a stack of monoclinic HfO2(001) between TaN(001) electrodes (interface 2) was studied in GGA-PBEsol (remark: one small model of the interface; the same calculation in HSE06 failed its lab check), where its electron barrier from the Fermi level to the oxide's CBM equals 0.30 eV.

gaseous MoOCl(OH) (name: chloro(hydroxo)oxomolybdenum) was studied in binary-encounter-Bethe (BEB) theory on Hartree-Fock orbitals with an ωB97M-V threshold (remark: not checked against measurements; Hartree-Fock's electronic state may differ from DFT's), where its peak total electron-impact ionization cross section equals 10.0 Å² and its electron energy at the peak of the ionization cross section equals 84 eV.

A phosphorus vacancy (VP) in zinc-blende InP (charge +1, atom: In with 3 P at 2.60 to 2.65 Å and 1 In at 3.27 Å, 2.1 Å from the defect) was studied in r²SCAN ΔSCF (remark: such values missed their lab check, which had only other elements; one k-point can split like atoms by about 0.3 eV), where its core-level In 3d binding-energy shift (relative to the perfect crystal) equals 0.16 eV, its initial-state part of the In 3d shift (relative to the perfect crystal) equals 0.36 eV and its final-state (screening) part of the In 3d shift (relative to the perfect crystal) equals -0.20 eV.

Within ωB97X-D3(BJ), the product complex of the gas-phase protolysis CoCp2 + HI → CoCpI + CpH (doublet) is found to have a H-C distance (bond that the reaction forms) of 1.10 Å and a H-C Mayer bond order (bond that the reaction forms) of 0.92.

Silicon incorporated on the hafnium sublattice (SiHf) in ordered Hf0.5Zr0.5O2 (Pc) (polar orthorhombic phase, Hf and Zr in alternate (001) planes, charge +1, spin 1/2, about C1 symmetry, nucleus: O with 1 Si at 1.62 Å, 1 Zr at 2.33 Å and 1 Hf at 2.35 Å, 2.95 Å from the atom with the most spin) was studied in r²SCAN on HSE06 geometries, where its quadrupole coupling eQVzz/h of ¹⁷O equals -3.87 MHz and its net spin on the atom (in its Voronoi cell) equals 0.016 electrons.

the gas-phase dissociation Ru(EtCp)Et → RuEt + EtCp was studied in r²SCAN-D4//ωB97X-D3(BJ) (remark: not checked against measurements; a species has a lower, rearranged form), where its bond dissociation energy at 0 K equals 4.11 eV.

the aqueous cleavage of the Mo-O bond of MoO2(OH)-OMoO2OH (a cluster model of MoO3) by NH3 (3 further explicit waters, etchant at 1 mol/L, a path on which the metal first binds the new group) was studied in PBE0-D3(BJ)/SMD//B3LYP-D4 (remark: this method missed its lab check; the metal has fewer neighbors than in many solids, so may react far more easily than its film; the metal may hold too few waters; ωB97M-V's barriers on metals are below measured ones; forms with a further bridge, which can be much lower, were left out), where its Gibbs energy barrier at 25 °C (largest rise from the reactants or any minimum reached first) equals 76.0 kJ/mol and its log10 of the Eyring rate per bond in s⁻¹ (25 °C, 1 mol/L of etchant) equals -0.5.

the reaction Ni(EtCp)* → Ni* + (EtCp)* on Ni-terminated δ-Ni2Si(100) (axes b < a < c) was studied in rev-vdW-DF2, where its Ni-C distance in the transition state (breaking bond) equals 2.88 Å, its magnitude of the transition state's imaginary frequency (rigid slab) equals 44 cm-1, its net Bader charge on the adsorbate in the transition state equals -0.46 e and its zero-point correction to the forward barrier equals -0.04 eV.